First-principles data

Within mBEEF, Au₂InSeS₂ (Cc, monoclinic) (remark: doubtful: it includes the strain energy of another functional's geometry) is found to have a ΔH_f of -0.23 eV atom⁻¹. Within LDA, Ga3NAs2 (I-4m2) (-0.8% biaxial strain in the (001) plane) is found to have an atomic volume of 18.0 Å³/atom. Within SOGGA, ScSe₃ (Cmcm, orthorhombic) (remark: doubtful: it includes the strain energy of another functional's geometry) is found to have a ΔH_f of -1.07 eV atom⁻¹. ZrTeSe (P1, triclinic) (P1 order with 54% unlike pairs) was studied in r²SCAN (remark: doubtful: it includes the strain energy of another functional's geometry), where its ΔE vs. Cm order equals 23.16 meV per atom. Cd₅Se₄Te (Immm, orthorhombic) was studied in PET-OMat-S (machine-learned potential) (remark: without LO-TO splitting), where its top zone-centre optical mode equals 146 cm^-1. Within LDA, GePb₁₁ (P31m, trigonal) (remark: doubtful: it includes the strain energy of another functional's geometry) is found to have a ΔH_f of 0.33 eV atom⁻¹. Within GGA-PBEsol, CaFeC (P4/nmm, tetragonal) is found to have a ΔH_f of -0.16 eV atom⁻¹. Within r²SCAN, Rh4CuAl3 (R-3m) is found to have an atomic volume of 13.1 Å³/atom. C20H10N2 (P-1) was studied in r2SCAN+D3(BJ), where its electron effective mass m* equals 3.05 m_0. Within r²SCAN, SnGeSi₈ (Imm2, orthorhombic) (-1% uniaxial strain along [001]) is found to have an atomic volume of 21.5 Å³/atom. Within GGA-PBEsol, In₆AlAs₂Bi₅ (Cm, monoclinic) is found to have an atomic volume of 33.7 Å³/atom. Within MACE-MPA-0 (machine-learned potential), In₃GaP₃Sb (Amm2, orthorhombic) is found to have a θ_D from elastic constants of 261.8 K. Within rVV10, C₄H₈N₂O₂Se (P1̄, triclinic) (-0.5% biaxial strain in the (010) plane) is found to have a calculated band gap E_g of 2.18 eV. Fe₇Co₅PtNi (P4mm, tetragonal) (at 20 GPa) was studied in r²SCAN, where its lattice constant a equals 2.752 Å, its cell length c equals 20.02 Å, its calculated density equals 10.29 g/cm3, its ⟨d_NN⟩ equals 2.398 Å, its minimum distance from Co to its nearest neighbors equals 2.371 Å and its first-shell Co bond distance (max.) equals 2.774 Å. Within rVV10, carbon disulphide (CS₂) (Cmce, orthorhombic) (-1.6% biaxial strain in the (001) plane) is found to have a median photon energy hν for optical transitions of 3.861 eV. Within HSEsol, MgTaCo2 (Fm-3m) is found to have a density of states N(E) averaged over approximately E_F ± 0.2 eV of 0.275 states/eV per atom, a spin polarisation in the vicinity of the Fermi level of 55.63 % and a maximum spin magnetic moment on a single atom of 1.107 μ_B.